- monoclinic Ru2SrBa3O9 (space group C2/c, monoclinic), 300 K: DFT-r2SCAN frequency below which phonons contribute 50% of κ_L in 100 nm grains 67 cm⁻¹, frequency below which phonons contribute 90% of κ_L in 100 nm grains 479 cm⁻¹
- orthorhombic Zn4CdTe4Se (space group Imm2, orthorhombic), hole carriers: r²SCAN with spin–orbit coupling absolute Seebeck coefficient S(T = 300 K) at doping level N = 1e+18 cm⁻³ 429 uV/K, absolute Seebeck coefficient S(T = 300 K) at doping level N = 1e+19 cm⁻³ 247 uV/K, absolute Seebeck coefficient S(T = 300 K) at doping level N = 1e+20 cm⁻³ 109 uV/K, absolute Seebeck coefficient S(T = 300 K) at doping level N = 1e+21 cm⁻³ 28 uV/K